Simulation summary

crystal	space group	functional	bulk modulus [GPa]
Co5Ga	Cmmm	MACE-MPA-0 (machine-learned potential)	177
W2VSi6	Fmmm	PBEsol	216
Mn4FeNi3	Fmm2	MACE-MPA-0 (machine-learned potential)	123
MgBa4Se5	R-3m, rhombohedral	PBEsol	43